LaYSbBi (R3m) (uniaxial strain ε = -2% along [11-20]) was studied in r2SCAN, where its average strain perpendicular to the loading direction equals 0.595 %.
HfNbS3Te (P3m1) (+1.5% uniaxial strain along [1-100]) was studied in r²SCAN+rVV10, where its average strain perpendicular to the loading direction equals -0.310 %.
Within r2SCAN, Mo2N (I41/amd) (+0.8% uniaxial strain along [110]) is found to have an average strain perpendicular to the loading direction of -0.246 %.
Within r2SCAN, CaAuAs (P-6m2) (-2.4% uniaxial strain along [1-100]) is found to have an average strain perpendicular to the loading direction of 0.866 %.
Within PBEsol, Na2MnSnSe4 (I-4) (-2.4% uniaxial strain along [001]) is found to have an average strain perpendicular to the loading direction of 0.729 %.
Within r2SCAN, AlIn₄N₄As (R3m) (uniaxial strain ε = +2.4% along [0001]) is found to have an average strain perpendicular to the loading direction of -0.598 %.
Within HSE06, Ga5As2Sb3 (I-4m2) (+0.8% uniaxial strain along [110]) is found to have an average strain perpendicular to the loading direction of -0.208 %.
InTi₂N MAX phase (uniaxial strain ε = -0.8% along [1-100]) was studied in r2SCAN, where its average strain perpendicular to the loading direction equals 0.191 %.
Within r2SCAN, Ti₂WZr₂C₅ (R3m) (uniaxial strain ε = -1% along [0001]) is found to have an average strain perpendicular to the loading direction of 0.232 %.
Within r²SCAN+D3(BJ), alpha-As (uniaxial strain ε = +2% along [1-100]) is found to have an average strain perpendicular to the loading direction of -0.800 %.
Within r2SCAN, Ti₄O₅ (I4/m) (uniaxial strain ε = +1% along [001]) is found to have an average strain perpendicular to the loading direction of -0.200 %.
SrPbH2O2ClBr (P3m1) (+0.8% uniaxial strain along [11-20]) was studied in HSE06, where its average strain perpendicular to the loading direction equals -0.255 %.
SrCaAu2Ga2 (P-3m1) (-2% uniaxial strain along [0001]) was studied in r2SCAN, where its average strain perpendicular to the loading direction equals 0.501 %.
Within HSE06, ordered Hg₀.₄Mg₀.₆S₀.₂Se₀.₈ (R3m) (uniaxial strain ε = +2.4% along [0001]) is found to have an average strain perpendicular to the loading direction of -0.652 %.
Within r²SCAN+D3(BJ), Pt₂SnS₂Se₄ (P3m1) (uniaxial strain ε = -1.2% along [1-100]) is found to have an average strain perpendicular to the loading direction of 0.524 %.
Within PBEsol, Al₂Co₂Ti (R3m) (uniaxial strain ε = -1% along [0001]) is found to have an average strain perpendicular to the loading direction of 0.376 %.
Within PBEsol, Ga₅Co₄Rh (P4/mmm) (uniaxial strain ε = +0.5% along [001]) is found to have an average strain perpendicular to the loading direction of -0.198 %.
Within r2SCAN, Ag₂TaHf₅ (P-4m2) (uniaxial strain ε = -1.2% along [001]) is found to have an average strain perpendicular to the loading direction of 0.279 %.
Within r2SCAN, HfO (P-62m) (uniaxial strain ε = -1% along [11-20]) is found to have an average strain perpendicular to the loading direction of 0.236 %.
Within HSE06, Ba₉Ge₄O (I4/m) (uniaxial strain ε = +1.5% along [001]) is found to have an average strain perpendicular to the loading direction of -0.480 %.
ordered PtSe₁.₂Te₀.₈ (P-3m1) (uniaxial strain ε = +0.75% along [1-100]) was studied in r²SCAN+D3(BJ), where its average strain perpendicular to the loading direction equals -0.357 %.
Sn₂HfSSe₅ (P3m1) (uniaxial strain ε = +1.5% along [1-100]) was studied in HSE06+D3, where its average strain perpendicular to the loading direction equals -0.344 %.
Within r2SCAN, TaP (I4₁md) (uniaxial strain ε = +1.6% along [110]) is found to have an average strain perpendicular to the loading direction of -0.369 %.
Within r²SCAN+D3(BJ), MoNb₂TaS₈ (P-6m2) (uniaxial strain ε = +3% along [1-100]) is found to have an average strain perpendicular to the loading direction of -0.609 %.